First-principles data

- Au5Ag (Cmmm), +1% uniaxial strain along [010]: PET-OMAD-S (machine-learned potential) average volume per atom 16.9 Å^3/atom